Calculated properties

GdU4N4S5 (space group I4/mmm) by r2SCAN => E_f -1.86 eV/atom
C11H14Cl3NO3 (space group P2_1, monoclinic) by r2SCAN+rVV10 => E_f -0.32 eV/atom
ZrTiNb (space group Pm, monoclinic) by r2SCAN => E_f 0.12 eV/atom
CsLaHgS3 (space group Cmcm, orthorhombic) by r2SCAN+rVV10 => E_f -1.56 eV/atom
Ta7Fe3B8 (space group P6/mmm) by r2SCAN => E_f -0.74 eV/atom
ZrCrAl5 (space group P4/mmm, tetragonal) by r2SCAN => E_f -0.27 eV/atom
Mn2Pd9Te (space group P4/mmm, tetragonal) by r2SCAN => E_f -0.30 eV/atom
TiPd2Au2 (space group P2_1/m, monoclinic) by r2SCAN => E_f -0.43 eV/atom
V3W6Cr2 (space group C2/m, monoclinic) by r2SCAN => E_f -0.01 eV/atom
DyCuGe (space group P6_3mc, hexagonal) by r2SCAN => E_f -0.78 eV/atom
CsTlSiSe2S (space group C2/m, monoclinic) by r2SCAN+rVV10 => E_f -0.94 eV/atom
V12GaAl3 (space group Pmmm) by r2SCAN => E_f -0.20 eV/atom
LiCr2Se4 (space group P2/m, monoclinic) by r2SCAN => E_f -0.92 eV/atom
AgSnSbTe3 (space group P2_1/m, monoclinic) by r2SCAN+rVV10 => E_f -0.12 eV/atom
MgCd3(CO3)4 (space group R-3, rhombohedral) by r2SCAN => E_f -1.69 eV/atom
Tl3Er2YS6 (space group C2/m, monoclinic) by r2SCAN+rVV10 => E_f -1.74 eV/atom
Na6Fe2(CO3)4(SO4) (space group Fddd, orthorhombic) by r2SCAN+U => E_f -1.87 eV/atom
KCa2BiCl8 (space group P2/m) by r2SCAN+rVV10 => E_f -2.17 eV/atom
Rb2NaAgSe2 (space group Ibam) by r2SCAN+rVV10 => E_f -1.04 eV/atom
Ca6SnGe2 (space group Immm, orthorhombic) by r2SCAN => E_f -0.64 eV/atom
NaClF6 (space group C2/m, monoclinic) by r2SCAN => E_f -1.19 eV/atom
Tl2TcI2Cl4 (space group C2/m) by r2SCAN+rVV10 => E_f -0.97 eV/atom
Ti4In3 (space group P6/mmm, hexagonal) by r2SCAN => E_f -0.08 eV/atom
RhSbS3 (space group Pnma) by r2SCAN => E_f -0.48 eV/atom
BaAcInS4 (space group P21/m) by r2SCAN+rVV10 => E_f -1.88 eV/atom
Pb2BiTaO6 (space group R-3, rhombohedral) by r2SCAN => E_f -1.89 eV/atom
CaRhIrAl2 (space group P4/nmm, tetragonal) by r2SCAN => E_f -0.86 eV/atom
LaRuGa (space group Pnma, orthorhombic) by r2SCAN => E_f -0.50 eV/atom
CuHgUI6 (space group C2, monoclinic) by r2SCAN+rVV10 => E_f -0.61 eV/atom
KAuIn3 (space group I4mm, tetragonal) by r2SCAN => E_f -0.30 eV/atom
WCoNi2 (space group I-4m2, tetragonal) by r2SCAN => E_f 0.01 eV/atom
ErBiI6 (space group C2, monoclinic) by r2SCAN+rVV10 => E_f -1.05 eV/atom